DFT results

Calculations on GaAl7Si16O40(O2)4 (space group P1) with r2SCAN+rVV10 yield a shear modulus μ of 40 GPa and an elastic modulus (E) of 97 GPa.

With r²SCAN, we obtain for CdSnBi2 (space group I-42d) a shear modulus μ of 14 GPa and an elastic modulus (E) of 38 GPa.